DFT results

According to hybrid DFT (HSE06), interstitial H in a-InGaZnO4 cooled at a rate of 270 K ps⁻¹ (168-atom sample no. 8, Fermi level at the conduction band minimum, against ½H2) (remark: a learned potential made the glass; not checked against measurements) has a formation energy at the most stable site (charge +1) of -0.93 eV and a formation energy at the most stable site (charge -1, counting only the hydride at -1) of 0.73 eV.

According to HISS, oxygen vacancy in amorphous In–Ga–Zn–O (In:Ga:Zn = 3:2:1) (174-atom sample no. 4, Fermi level at the conduction band minimum, against ½O2) (remark: a learned potential made the glass; not checked against measurements) has a formation energy at the most stable site (charge +2) of 2.50 eV and a formation energy at the most stable site (charge 0) of 2.92 eV.